Simulation summary

Task: estimate the PET-OMat-S (machine-learned potential) result for cubic ZnRh2 (Fd-3m, No. 227).
Answer: lowest optical phonon at the zone centre (negative if imaginary) -109.4 cm⁻¹